Calculated properties

With HSE06 on r2SCAN geometries, we obtain for an O atom (bonded to 2 In and 2 Ga at 1.91 to 2.19 Å) in a-InGaO (In:Ga = 2:1) (non-defective cell, melt-quench realization 1) (remark: such values missed their lab check; a learned potential made the glass) a ¹⁷O quadrupole coupling constant (C_Q) of 3.40 MHz.
With HSE06 on r2SCAN geometries, we obtain for a Ga atom (neighbours O at 1.85, 1.85 and 1.86 Å; H at 1.63 Å; nearest metal Zn at 3.17 Å; 1.63 Å from the defect) at an O vacancy holding one H (charge +1; as H on metal; the missing O was bonded to 2 Ga and 1 Zn; nearest metals Ga at 1.8 Å, Zn at 2.0 Å, Ga at 2.8 Å, Zn at 3.2 Å and In at 3.3 Å) in amorphous InGaZnO4 (remark: such values missed their lab check; a learned potential made the glass) a ⁷¹Ga NMR quadrupolar coupling parameter C_Q of -5.6 MHz and an EFG tensor asymmetry of 0.70.